## star-C4 adsorbed on Ru(0001), star-C4: three bare carbon atoms around a fourth
r²SCAN+rVV10//rev-vdW-DF2 results
remark: the same calculation in rev-vdW-DF2 missed its lab check
formation energy (against CH4(g) and H2(g)): 6.64 eV

## CH2OH adsorbed on Mo(110) with an Br precoverage of 6.2 nm⁻², 1.12 nm² cell
rev-vdW-DF2 results
remark: this method missed its lab check on clean surfaces
formation energy (against CH4(g), H2O(g) and H2(g)): 0.99 eV
change in adsorption energy from the clean surface (positive if weaker): 0.51 eV

## one added water molecule (whole or as two hydroxyls) in amorphous InGaZnO4 of low density (5.24 g/cm³), at a site beside a void where it rests at charge 0 as two hydroxyls, with O bonded to Zn at 2.10 Å, Zn at 2.25 Å, In at 2.26 Å, and O bonded to Ga at 1.93 Å, Zn at 1.95 Å, Fermi level at the conduction band minimum, against water vapour
DD-PBE0 results
remark: a learned potential made the glass; not checked against measurements, and a related check on crystals missed; without dispersion; one site in one model
formation energy (charge 0): -0.90 eV

## COOH adsorbed on the Rh(211) surface
RPBE//rev-vdW-DF2 results
remark: the same calculation in rev-vdW-DF2 missed its lab check
formation energy (against H2O(g), CH4(g) and H2(g)): 1.69 eV